Relaxed structures from a DFT study of a neutral C atom on As's site in clean InAs(001)-β2(2×4)

They can include metastable forms and reference structures, such as a clean host or a free molecule. Learned potentials proposed many of the starting structures, and made any amorphous part.

A slab (As87CH24In76, net moment 1 μB), relaxed in r2SCAN+rVV10 with the first 56 atoms held:
188
Lattice="17.2042 0 0 0 17.2042 0 0 0 27.5" pbc="T T F"
H 0.987 0 6
H 3.314 0 6
H 7.615 0 6
H 9.589 0 6
H 11.916 0 6
H 16.217 0 6
H 3.314 4.301 6
H 5.288 4.301 6
H 7.615 4.301 6
H 11.916 4.301 6
H 13.89 4.301 6
H 16.217 4.301 6
H 0.987 8.602 6
H 3.314 8.602 6
H 7.615 8.602 6
H 9.589 8.602 6
H 11.916 8.602 6
H 16.217 8.602 6
H 3.314 12.903 6
H 5.288 12.903 6
H 7.615 12.903 6
H 11.916 12.903 6
H 13.89 12.903 6
H 16.217 12.903 6
As 2.15 0 6.994
As 6.452 0 6.994
As 10.753 0 6.994
As 15.054 0 6.994
As 2.15 4.301 6.994
As 6.452 4.301 6.994
As 10.753 4.301 6.994
As 15.054 4.301 6.994
As 2.15 8.602 6.994
As 6.452 8.602 6.994
As 10.753 8.602 6.994
As 15.054 8.602 6.994
As 2.15 12.903 6.994
As 6.452 12.903 6.994
As 10.753 12.903 6.994
As 15.054 12.903 6.994
In 2.15 2.15 8.514
In 6.452 2.15 8.514
In 10.753 2.15 8.514
In 15.054 2.15 8.514
In 2.15 6.452 8.514
In 6.452 6.452 8.514
In 10.753 6.452 8.514
In 15.054 6.452 8.514
In 2.15 10.753 8.514
In 6.452 10.753 8.514
In 10.753 10.753 8.514
In 15.054 10.753 8.514
In 2.15 15.054 8.514
In 6.452 15.054 8.514
In 10.753 15.054 8.514
In 15.054 15.054 8.514
As 4.318 2.1 10.049
As 12.926 2.096 10.044
As 0.022 2.166 10.042
As 0.022 6.425 10.028
As 8.622 6.419 10.026
As 4.325 6.502 10.025
As 12.924 6.509 10.029
As 4.317 10.705 10.049
As 12.927 10.699 10.044
As 0.022 10.775 10.043
As 0.022 15.034 10.028
As 8.622 15.022 10.026
As 4.325 15.107 10.024
As 12.925 15.112 10.029
As 8.632 2.176 10.051
As 8.632 10.78 10.051
In 4.353 4.316 11.494
In 12.97 4.309 11.481
In 0.056 8.592 11.548
In 8.678 8.583 11.539
In 4.352 12.922 11.495
In 12.971 12.913 11.482
In 8.679 17.185 11.541
In 0.118 4.301 11.565
In 8.742 4.314 11.584
In 4.418 8.586 11.623
In 13.035 8.596 11.634
In 0.118 12.913 11.565
In 8.742 12.918 11.585
In 0.059 17.195 11.558
In 4.421 17.188 11.627
In 13.036 17.197 11.636
As 6.523 4.293 13.001
As 15.124 4.326 13.005
As 6.523 12.902 13.001
As 15.125 12.936 13.006
As 2.245 4.341 13.072
As 10.888 4.346 13.081
As 2.218 8.555 13.091
As 6.568 8.597 13.126
As 10.829 8.552 13.096
As 2.245 12.96 13.072
As 10.889 12.951 13.08
As 2.224 17.158 13.101
As 6.571 17.198 13.132
As 10.83 17.154 13.099
As 15.17 8.575 13.158
As 15.168 17.177 13.165
In 2.283 2.168 14.526
In 10.802 2.165 14.521
In 2.269 10.776 14.504
In 10.803 10.768 14.518
In 6.54 2.193 14.586
In 15.138 2.215 14.564
In 6.537 6.396 14.572
In 6.535 10.797 14.578
In 15.143 10.818 14.554
In 6.545 14.998 14.583
In 2.138 6.424 14.687
In 10.93 6.43 14.704
In 15.141 6.38 14.652
In 2.151 15.035 14.706
In 10.932 15.032 14.708
In 15.138 14.985 14.664
As 0.141 2.224 16.001
As 12.937 2.207 16.008
As 0.14 10.82 15.998
As 12.945 10.814 15.992
As 4.394 2.224 16.098
As 8.692 2.228 16.091
As 4.373 6.359 16.079
As 8.691 6.36 16.097
As 4.376 10.835 16.069
As 8.688 10.838 16.079
As 4.389 14.972 16.104
As 8.699 14.953 16.111
As 0.009 6.412 16.296
As 13.073 6.416 16.294
As 0.01 15.016 16.302
As 13.068 15.016 16.311
In 4.32 8.6 17.419
In 8.714 8.607 17.444
In 4.36 17.201 17.471
In 8.726 17.197 17.457
In 13.29 0.149 17.589
In 17 0.156 17.574
In 13.297 8.755 17.568
In 16.998 8.753 17.573
In 4.464 4.303 17.749
In 4.457 12.892 17.747
In 13.178 4.163 17.765
In 17.113 4.164 17.77
In 8.631 4.293 17.753
In 13.169 12.75 17.773
In 17.108 12.761 17.765
In 8.644 12.881 17.768
As 6.497 8.588 18.816
As 2.115 0.008 18.912
As 10.963 0.005 18.912
As 2.112 8.598 18.914
As 10.976 8.623 18.857
As 6.547 17.202 18.886
As 15.15 0.884 19.324
As 2.25 4.288 19.279
As 10.842 4.287 19.297
As 15.146 9.479 19.319
As 2.241 12.885 19.272
As 10.845 12.856 19.316
As 15.144 3.381 19.386
As 6.551 4.303 19.441
As 15.144 11.976 19.386
As 6.547 12.877 19.435
In 10.16 6.624 20.325
In 2.905 1.986 20.413
In 10.175 1.979 20.42
In 2.922 6.603 20.387
In 2.893 10.584 20.406
In 2.888 15.203 20.385
In 10.201 15.196 20.387
In 10.192 10.536 20.47
In 6.545 1.884 20.719
In 6.555 6.735 20.708
In 6.513 10.44 20.685
In 6.544 15.299 20.704
C 8.516 7.514 21.396
As 8.561 9.269 22.122
As 4.463 1.222 22.326
As 8.62 1.215 22.334
As 4.481 7.355 22.322
As 4.453 9.838 22.327
As 4.455 15.945 22.305
As 8.632 15.939 22.308

A slab (As87CH24In76, net moment 1 μB), relaxed in r2SCAN+rVV10 with the first 56 atoms held:
188
Lattice="17.2042 0 0 0 17.2042 0 0 0 27.5" pbc="T T F"
H 0.987 0 6
H 3.314 0 6
H 7.615 0 6
H 9.589 0 6
H 11.916 0 6
H 16.217 0 6
H 3.314 4.301 6
H 5.288 4.301 6
H 7.615 4.301 6
H 11.916 4.301 6
H 13.89 4.301 6
H 16.217 4.301 6
H 0.987 8.602 6
H 3.314 8.602 6
H 7.615 8.602 6
H 9.589 8.602 6
H 11.916 8.602 6
H 16.217 8.602 6
H 3.314 12.903 6
H 5.288 12.903 6
H 7.615 12.903 6
H 11.916 12.903 6
H 13.89 12.903 6
H 16.217 12.903 6
As 2.15 0 6.994
As 6.452 0 6.994
As 10.753 0 6.994
As 15.054 0 6.994
As 2.15 4.301 6.994
As 6.452 4.301 6.994
As 10.753 4.301 6.994
As 15.054 4.301 6.994
As 2.15 8.602 6.994
As 6.452 8.602 6.994
As 10.753 8.602 6.994
As 15.054 8.602 6.994
As 2.15 12.903 6.994
As 6.452 12.903 6.994
As 10.753 12.903 6.994
As 15.054 12.903 6.994
In 2.15 2.15 8.514
In 6.452 2.15 8.514
In 10.753 2.15 8.514
In 15.054 2.15 8.514
In 2.15 6.452 8.514
In 6.452 6.452 8.514
In 10.753 6.452 8.514
In 15.054 6.452 8.514
In 2.15 10.753 8.514
In 6.452 10.753 8.514
In 10.753 10.753 8.514
In 15.054 10.753 8.514
In 2.15 15.054 8.514
In 6.452 15.054 8.514
In 10.753 15.054 8.514
In 15.054 15.054 8.514
As 4.318 2.1 10.049
As 12.927 2.096 10.044
As 0.022 2.165 10.042
As 0.022 6.424 10.028
As 8.622 6.418 10.026
As 4.325 6.502 10.025
As 12.924 6.509 10.029
As 4.318 10.705 10.049
As 12.927 10.7 10.044
As 0.022 10.775 10.043
As 0.022 15.033 10.028
As 8.622 15.022 10.026
As 4.325 15.107 10.025
As 12.924 15.112 10.029
As 8.632 2.176 10.051
As 8.632 10.779 10.051
In 4.352 4.315 11.494
In 12.971 4.309 11.481
In 0.056 8.592 11.548
In 8.678 8.583 11.539
In 4.353 12.922 11.495
In 12.97 12.913 11.482
In 8.678 17.185 11.541
In 0.118 4.3 11.565
In 8.742 4.314 11.584
In 4.418 8.587 11.623
In 13.035 8.596 11.634
In 0.118 12.913 11.565
In 8.742 12.918 11.584
In 0.059 17.193 11.558
In 4.42 17.189 11.627
In 13.036 17.198 11.636
As 6.523 4.292 13.001
As 15.125 4.326 13.006
As 6.524 12.901 13.002
As 15.125 12.937 13.006
As 2.245 4.341 13.072
As 10.889 4.345 13.08
As 2.218 8.555 13.091
As 6.568 8.598 13.126
As 10.829 8.553 13.096
As 10.888 12.95 13.081
As 2.245 12.96 13.072
As 2.224 17.155 13.101
As 6.571 17.202 13.132
As 10.829 17.156 13.099
As 15.17 8.574 13.158
As 15.168 17.176 13.165
In 2.281 2.166 14.523
In 10.799 2.165 14.525
In 2.268 10.776 14.503
In 10.798 10.767 14.521
In 6.544 2.196 14.589
In 15.136 2.214 14.563
In 6.536 6.396 14.571
In 6.536 10.797 14.579
In 15.141 10.818 14.553
In 6.541 15 14.579
In 2.138 6.425 14.687
In 10.935 6.429 14.701
In 15.143 6.381 14.653
In 2.152 15.032 14.709
In 10.934 15.032 14.705
In 15.14 14.984 14.664
As 0.139 2.221 15.998
As 12.936 2.205 16.009
As 0.138 10.824 15.994
As 12.943 10.809 15.993
As 4.392 2.22 16.093
As 8.693 2.241 16.1
As 4.373 6.357 16.08
As 8.694 6.356 16.09
As 4.376 10.833 16.068
As 8.686 10.834 16.087
As 4.391 14.969 16.109
As 8.697 14.965 16.103
As 0.011 6.414 16.298
As 13.076 6.411 16.294
As 0.012 15.013 16.305
As 13.068 15.015 16.309
In 4.321 8.597 17.418
In 8.715 8.592 17.445
In 8.726 0.003 17.457
In 4.36 17.201 17.471
In 13.29 0.147 17.589
In 17 0.155 17.574
In 13.297 8.749 17.568
In 16.998 8.759 17.572
In 4.457 4.298 17.747
In 4.465 12.886 17.749
In 13.17 4.158 17.772
In 17.108 4.161 17.765
In 8.645 4.31 17.768
In 13.176 12.748 17.765
In 17.113 12.758 17.77
In 8.631 12.896 17.754
As 6.497 8.617 18.816
As 2.115 0.008 18.912
As 6.547 0.004 18.886
As 10.962 0.011 18.912
As 2.113 8.619 18.912
As 10.978 8.594 18.858
As 15.15 0.882 19.324
As 2.241 4.284 19.272
As 10.846 4.314 19.315
As 15.145 9.478 19.318
As 2.25 12.881 19.278
As 10.843 12.883 19.298
As 15.143 3.378 19.386
As 6.547 4.3 19.436
As 15.144 11.974 19.386
As 6.55 12.873 19.442
In 2.902 1.987 20.414
In 10.187 1.995 20.415
In 2.877 6.604 20.379
In 10.203 6.652 20.447
In 2.934 10.587 20.413
In 10.146 10.565 20.35
In 2.89 15.203 20.384
In 10.189 15.212 20.392
In 6.544 1.886 20.724
In 6.509 6.743 20.666
In 6.55 10.447 20.729
In 6.544 15.3 20.699
C 8.509 9.663 21.417
As 8.559 7.898 22.111
As 4.461 1.222 22.328
As 8.627 1.229 22.329
As 4.444 7.33 22.306
As 4.482 9.812 22.344
As 4.456 15.945 22.304
As 8.625 15.953 22.313

A slab (As87CH24In76, net moment 1 μB), relaxed in r2SCAN+rVV10 with the first 56 atoms held:
188
Lattice="17.2042 0 0 0 17.2042 0 0 0 27.5" pbc="T T F"
H 0.987 0 6
H 3.314 0 6
H 7.615 0 6
H 9.589 0 6
H 11.916 0 6
H 16.217 0 6
H 3.314 4.301 6
H 5.288 4.301 6
H 7.615 4.301 6
H 11.916 4.301 6
H 13.89 4.301 6
H 16.217 4.301 6
H 0.987 8.602 6
H 3.314 8.602 6
H 7.615 8.602 6
H 9.589 8.602 6
H 11.916 8.602 6
H 16.217 8.602 6
H 3.314 12.903 6
H 5.288 12.903 6
H 7.615 12.903 6
H 11.916 12.903 6
H 13.89 12.903 6
H 16.217 12.903 6
As 2.15 0 6.994
As 6.452 0 6.994
As 10.753 0 6.994
As 15.054 0 6.994
As 2.15 4.301 6.994
As 6.452 4.301 6.994
As 10.753 4.301 6.994
As 15.054 4.301 6.994
As 2.15 8.602 6.994
As 6.452 8.602 6.994
As 10.753 8.602 6.994
As 15.054 8.602 6.994
As 2.15 12.903 6.994
As 6.452 12.903 6.994
As 10.753 12.903 6.994
As 15.054 12.903 6.994
In 2.15 2.15 8.514
In 6.452 2.15 8.514
In 10.753 2.15 8.514
In 15.054 2.15 8.514
In 2.15 6.452 8.514
In 6.452 6.452 8.514
In 10.753 6.452 8.514
In 15.054 6.452 8.514
In 2.15 10.753 8.514
In 6.452 10.753 8.514
In 10.753 10.753 8.514
In 15.054 10.753 8.514
In 2.15 15.054 8.514
In 6.452 15.054 8.514
In 10.753 15.054 8.514
In 15.054 15.054 8.514
As 4.316 2.11 10.046
As 12.924 2.109 10.043
As 0.024 2.179 10.043
As 8.632 2.179 10.046
As 0.023 6.431 10.025
As 8.621 6.424 10.02
As 4.324 6.505 10.02
As 12.923 6.512 10.025
As 4.316 10.703 10.044
As 12.925 10.697 10.04
As 0.022 10.767 10.039
As 8.631 10.774 10.045
As 0.024 15.021 10.027
As 8.622 15.02 10.02
As 4.323 15.1 10.02
As 12.922 15.102 10.027
In 4.34 4.326 11.5
In 12.952 4.323 11.496
In 8.663 8.583 11.545
In 4.339 12.915 11.497
In 12.951 12.902 11.492
In 0.052 17.194 11.54
In 8.675 17.185 11.531
In 0.124 4.318 11.58
In 8.737 4.321 11.583
In 0.058 8.592 11.558
In 4.42 8.587 11.626
In 13.024 8.596 11.637
In 0.124 12.897 11.577
In 8.737 12.912 11.582
In 4.408 17.19 11.612
In 13.03 17.199 11.62
As 6.517 4.297 12.989
As 15.118 4.335 12.998
As 6.517 12.903 12.986
As 15.118 12.933 12.993
As 2.251 4.379 13.099
As 10.868 4.378 13.099
As 2.222 8.553 13.093
As 6.561 8.6 13.13
As 10.816 8.551 13.092
As 15.162 8.573 13.149
As 2.251 12.917 13.097
As 10.868 12.915 13.097
As 2.211 17.155 13.076
As 6.561 17.202 13.103
As 10.827 17.154 13.076
As 15.163 17.177 13.14
In 2.269 2.167 14.499
In 10.794 2.166 14.498
In 15.133 2.212 14.54
In 15.132 10.816 14.543
In 6.531 2.19 14.563
In 6.532 6.388 14.577
In 2.309 10.732 14.566
In 10.751 10.731 14.567
In 6.531 10.815 14.581
In 6.532 15.007 14.556
In 15.134 14.988 14.641
In 15.134 6.385 14.654
In 2.179 6.468 14.749
In 10.884 6.467 14.749
In 2.139 15.031 14.682
In 10.926 15.029 14.682
As 0.13 2.22 15.973
As 12.933 2.199 15.974
As 0.129 10.825 15.979
As 12.934 10.805 15.98
As 4.38 2.213 16.057
As 8.684 2.225 16.056
As 4.421 6.44 16.144
As 8.643 6.431 16.145
As 4.424 10.757 16.132
As 8.638 10.766 16.133
As 4.376 14.981 16.068
As 8.689 14.97 16.068
As 0.002 6.415 16.291
As 13.062 6.418 16.291
As 0.001 15.015 16.278
As 13.064 15.018 16.278
In 4.35 17.202 17.446
In 8.718 17.202 17.431
In 16.992 0.154 17.548
In 13.282 0.147 17.562
In 13.257 8.754 17.579
In 17.019 8.761 17.566
In 13.167 4.148 17.736
In 17.106 4.155 17.748
In 4.458 4.297 17.693
In 8.611 4.297 17.703
In 4.727 8.602 17.664
In 8.339 8.601 17.657
In 13.169 12.757 17.738
In 17.102 12.763 17.749
In 4.457 12.895 17.694
In 8.612 12.894 17.704
As 2.211 8.618 18.767
As 10.854 8.618 18.764
As 2.105 0.012 18.882
As 6.537 0.001 18.856
As 10.957 0.01 18.879
C 6.536 8.602 18.889
As 2.239 4.279 19.224
As 10.835 4.277 19.225
As 2.238 12.894 19.226
As 10.835 12.893 19.229
As 15.141 0.879 19.298
As 15.141 9.48 19.304
As 15.133 3.372 19.358
As 6.532 4.327 19.372
As 15.133 11.977 19.365
As 6.532 12.85 19.372
In 2.829 6.623 20.308
In 10.242 6.621 20.306
In 2.85 10.577 20.345
In 10.217 10.575 20.345
In 2.872 15.202 20.348
In 10.195 15.2 20.349
In 2.888 1.994 20.38
In 10.179 1.992 20.379
In 6.52 6.907 20.351
In 6.519 10.275 20.373
In 6.534 1.906 20.681
In 6.533 15.279 20.661
As 4.509 7.357 22.125
As 8.551 7.36 22.114
As 8.54 9.803 22.147
As 4.518 9.809 22.154
As 4.454 1.223 22.284
As 8.614 1.223 22.285
As 4.446 15.947 22.26
As 8.621 15.946 22.261

A slab (As87CH24In76, net moment 1 μB), relaxed in r2SCAN+rVV10 with the first 56 atoms held:
188
Lattice="17.2042 0 0 0 17.2042 0 0 0 27.5" pbc="T T F"
H 0.987 0 6
H 3.314 0 6
H 7.615 0 6
H 9.589 0 6
H 11.916 0 6
H 16.217 0 6
H 3.314 4.301 6
H 5.288 4.301 6
H 7.615 4.301 6
H 11.916 4.301 6
H 13.89 4.301 6
H 16.217 4.301 6
H 0.987 8.602 6
H 3.314 8.602 6
H 7.615 8.602 6
H 9.589 8.602 6
H 11.916 8.602 6
H 16.217 8.602 6
H 3.314 12.903 6
H 5.288 12.903 6
H 7.615 12.903 6
H 11.916 12.903 6
H 13.89 12.903 6
H 16.217 12.903 6
As 2.15 0 6.994
As 6.452 0 6.994
As 10.753 0 6.994
As 15.054 0 6.994
As 2.15 4.301 6.994
As 6.452 4.301 6.994
As 10.753 4.301 6.994
As 15.054 4.301 6.994
As 2.15 8.602 6.994
As 6.452 8.602 6.994
As 10.753 8.602 6.994
As 15.054 8.602 6.994
As 2.15 12.903 6.994
As 6.452 12.903 6.994
As 10.753 12.903 6.994
As 15.054 12.903 6.994
In 2.15 2.15 8.514
In 6.452 2.15 8.514
In 10.753 2.15 8.514
In 15.054 2.15 8.514
In 2.15 6.452 8.514
In 6.452 6.452 8.514
In 10.753 6.452 8.514
In 15.054 6.452 8.514
In 2.15 10.753 8.514
In 6.452 10.753 8.514
In 10.753 10.753 8.514
In 15.054 10.753 8.514
In 2.15 15.054 8.514
In 6.452 15.054 8.514
In 10.753 15.054 8.514
In 15.054 15.054 8.514
As 12.93 2.098 10.043
As 0.02 2.18 10.048
As 8.63 2.18 10.047
As 0.022 6.426 10.031
As 8.621 6.419 10.022
As 4.324 6.501 10.024
As 12.926 6.508 10.027
As 4.317 10.705 10.049
As 12.927 10.698 10.042
As 0.021 10.773 10.045
As 8.631 10.777 10.048
As 0.021 15.02 10.034
As 8.62 15.02 10.022
As 4.325 15.102 10.026
As 12.928 15.111 10.028
As 4.318 2.106 10.051
In 4.358 4.321 11.502
In 12.98 4.311 11.483
In 8.68 8.581 11.537
In 4.359 12.917 11.5
In 12.977 12.911 11.478
In 0.062 17.195 11.544
In 8.675 17.187 11.529
In 0.107 4.314 11.585
In 8.734 4.317 11.583
In 0.059 8.592 11.551
In 4.42 8.585 11.62
In 13.02 8.595 11.632
In 0.109 12.9 11.583
In 8.732 12.915 11.58
In 4.42 17.189 11.62
In 13.044 17.198 11.631
As 6.526 4.313 13.016
As 15.115 4.359 13.038
As 6.526 12.887 13.015
As 15.114 12.904 13.036
As 2.247 4.346 13.078
As 10.888 4.336 13.063
As 10.823 8.546 13.096
As 2.222 8.55 13.092
As 6.568 8.599 13.121
As 2.249 12.955 13.077
As 10.888 12.963 13.059
As 2.222 17.158 13.092
As 6.57 17.202 13.119
As 10.83 17.158 13.075
As 15.162 8.574 13.153
As 15.18 17.175 13.156
In 2.287 2.165 14.52
In 10.803 2.159 14.508
In 2.296 10.768 14.505
In 10.795 10.783 14.491
In 6.546 2.196 14.576
In 15.148 2.215 14.553
In 6.553 6.42 14.597
In 6.554 10.778 14.599
In 15.11 10.779 14.594
In 6.546 15.004 14.568
In 2.157 6.427 14.699
In 10.922 6.403 14.693
In 15.099 6.426 14.698
In 2.159 15.038 14.701
In 10.925 15.045 14.683
In 15.15 14.982 14.653
As 0.146 2.222 15.996
As 12.946 2.193 15.979
As 0.149 10.821 15.983
As 12.895 10.754 16.029
As 4.398 2.222 16.083
As 8.698 2.232 16.074
As 4.385 6.379 16.105
As 8.71 6.396 16.112
As 4.391 10.82 16.09
As 8.712 10.81 16.088
As 4.394 14.979 16.096
As 8.701 14.974 16.089
As 0.007 6.387 16.296
As 13.024 6.44 16.343
As 0.017 15.018 16.302
As 13.07 15.041 16.275
In 8.736 0.006 17.448
In 4.371 0.003 17.465
In 4.389 8.604 17.481
In 8.923 8.611 17.525
In 17.106 8.728 17.536
In 13.287 0.156 17.582
In 17.006 0.159 17.576
In 13.137 4.14 17.742
In 4.479 4.294 17.74
In 8.662 4.303 17.727
In 12.608 8.718 17.71
In 13.026 12.787 17.711
In 4.484 12.9 17.736
In 8.646 12.893 17.721
In 17.113 4.144 17.786
In 17.193 12.761 17.759
As 6.617 8.608 18.822
C 10.754 8.624 18.843
As 2.126 0.018 18.908
As 6.558 0.005 18.873
As 10.971 0.026 18.904
As 14.959 9.595 18.901
As 2.142 8.615 18.963
As 10.865 4.362 19.249
As 15.097 11.966 19.24
As 15.149 0.883 19.318
As 2.262 4.286 19.272
As 10.827 12.822 19.278
As 2.278 12.888 19.289
As 15.12 3.376 19.369
As 6.571 4.294 19.403
As 6.567 12.887 19.41
In 10.304 6.874 20.09
In 10.273 10.322 20.144
In 2.926 1.991 20.414
In 10.215 2.047 20.396
In 2.946 6.582 20.403
In 2.967 10.603 20.44
In 2.91 15.223 20.383
In 10.225 15.189 20.365
In 6.571 1.895 20.702
In 6.637 6.723 20.661
In 6.635 10.461 20.688
In 6.571 15.301 20.682
As 8.794 7.333 22.159
As 8.777 9.822 22.201
As 4.494 1.225 22.317
As 8.656 1.233 22.3
As 4.547 7.343 22.283
As 4.555 9.825 22.315
As 4.488 15.948 22.296
As 8.659 15.955 22.282

A slab (As87CH24In76, net moment 1 μB), relaxed in r2SCAN+rVV10 with the first 56 atoms held:
188
Lattice="17.2042 0 0 0 17.2042 0 0 0 27.5" pbc="T T F"
H 0.987 0 6
H 3.314 0 6
H 7.615 0 6
H 9.589 0 6
H 11.916 0 6
H 16.217 0 6
H 3.314 4.301 6
H 5.288 4.301 6
H 7.615 4.301 6
H 11.916 4.301 6
H 13.89 4.301 6
H 16.217 4.301 6
H 0.987 8.602 6
H 3.314 8.602 6
H 7.615 8.602 6
H 9.589 8.602 6
H 11.916 8.602 6
H 16.217 8.602 6
H 3.314 12.903 6
H 5.288 12.903 6
H 7.615 12.903 6
H 11.916 12.903 6
H 13.89 12.903 6
H 16.217 12.903 6
As 2.15 0 6.994
As 6.452 0 6.994
As 10.753 0 6.994
As 15.054 0 6.994
As 2.15 4.301 6.994
As 6.452 4.301 6.994
As 10.753 4.301 6.994
As 15.054 4.301 6.994
As 2.15 8.602 6.994
As 6.452 8.602 6.994
As 10.753 8.602 6.994
As 15.054 8.602 6.994
As 2.15 12.903 6.994
As 6.452 12.903 6.994
As 10.753 12.903 6.994
As 15.054 12.903 6.994
In 2.15 2.15 8.514
In 6.452 2.15 8.514
In 10.753 2.15 8.514
In 15.054 2.15 8.514
In 2.15 6.452 8.514
In 6.452 6.452 8.514
In 10.753 6.452 8.514
In 15.054 6.452 8.514
In 2.15 10.753 8.514
In 6.452 10.753 8.514
In 10.753 10.753 8.514
In 15.054 10.753 8.514
In 2.15 15.054 8.514
In 6.452 15.054 8.514
In 10.753 15.054 8.514
In 15.054 15.054 8.514
As 4.317 2.101 10.047
As 12.926 2.093 10.044
As 0.022 2.168 10.044
As 8.632 2.176 10.049
As 0.023 6.43 10.031
As 8.622 6.422 10.023
As 4.325 6.506 10.022
As 12.924 6.513 10.029
As 4.317 10.704 10.047
As 12.926 10.694 10.046
As 0.023 10.768 10.047
As 8.632 10.779 10.048
As 0.024 15.031 10.033
As 8.623 15.019 10.023
As 4.324 15.104 10.022
As 12.923 15.113 10.031
In 4.367 4.32 11.49
In 12.96 4.31 11.473
In 8.672 8.585 11.539
In 4.351 12.919 11.492
In 12.97 12.91 11.48
In 8.671 17.183 11.535
In 0.13 4.306 11.563
In 8.726 4.317 11.58
In 0.066 8.59 11.565
In 4.422 8.589 11.623
In 13.028 8.593 11.647
In 0.121 12.906 11.569
In 8.741 12.916 11.582
In 0.071 17.196 11.56
In 4.423 17.187 11.62
In 13.022 17.199 11.642
As 6.522 4.294 13.006
As 15.124 4.33 12.991
As 6.522 12.898 12.994
As 15.124 12.931 13.006
As 2.259 4.357 13.066
As 10.878 4.354 13.067
As 10.816 8.549 13.106
As 2.234 8.551 13.107
As 6.568 8.599 13.127
As 2.249 12.948 13.076
As 10.889 12.945 13.077
As 2.236 17.163 13.106
As 6.568 17.196 13.126
As 10.813 17.16 13.104
As 15.169 8.58 13.167
As 15.169 17.166 13.158
In 2.339 2.187 14.516
In 10.738 2.184 14.515
In 15.137 2.214 14.53
In 2.287 10.77 14.526
In 10.791 10.767 14.526
In 6.536 2.185 14.591
In 6.538 6.403 14.582
In 15.14 6.374 14.644
In 6.537 10.801 14.577
In 15.139 10.824 14.57
In 6.538 14.995 14.572
In 2.203 6.422 14.713
In 10.877 6.421 14.711
In 2.164 15.027 14.701
In 10.915 15.025 14.701
In 15.14 14.977 14.664
As 0.157 2.198 15.947
As 12.918 2.175 15.949
As 0.142 10.837 16.002
As 12.934 10.815 16.005
As 4.415 2.284 16.125
As 8.661 2.294 16.122
As 4.416 6.308 16.139
As 8.663 6.298 16.135
As 4.394 10.831 16.091
As 8.683 10.842 16.088
As 4.391 14.963 16.105
As 8.688 14.952 16.103
As 0.022 6.446 16.268
As 13.057 6.449 16.269
As 0.016 14.987 16.298
As 13.063 14.991 16.299
In 4.391 0.017 17.423
In 8.688 0.016 17.406
In 4.388 8.582 17.425
In 8.692 8.582 17.409
In 17.103 0.132 17.542
In 13.185 0.124 17.558
In 13.276 8.767 17.598
In 17.013 8.775 17.583
In 0.181 4.187 17.664
In 12.901 4.18 17.652
In 13.15 12.745 17.795
In 17.136 12.751 17.806
In 4.469 12.893 17.766
In 8.615 12.893 17.775
In 4.776 4.295 17.907
In 8.31 4.295 17.912
As 6.544 0.114 18.862
As 15.142 3.29 18.912
As 6.545 8.484 18.861
As 2.135 8.622 18.874
As 10.939 8.621 18.868
As 2.156 17.2 18.905
As 10.917 17.198 18.899
As 15.148 0.906 19.185
As 2.369 4.284 19.218
As 10.719 4.282 19.218
C 6.541 4.29 19.292
As 15.149 9.478 19.328
As 2.269 12.878 19.321
As 10.818 12.878 19.324
As 15.14 11.971 19.397
As 6.54 12.886 19.462
In 10.221 6.608 20.348
In 2.887 1.996 20.396
In 10.194 1.995 20.394
In 6.543 2.28 20.423
In 6.542 6.307 20.411
In 2.861 6.609 20.35
In 10.143 10.55 20.431
In 2.941 10.551 20.432
In 2.931 15.214 20.414
In 10.151 15.213 20.415
In 6.544 10.378 20.685
In 6.543 15.398 20.663
As 4.573 1.379 22.208
As 8.513 1.38 22.209
As 4.553 7.181 22.177
As 8.532 7.179 22.179
As 4.501 9.663 22.302
As 8.585 9.662 22.304
As 4.499 16.099 22.283
As 8.585 16.099 22.286
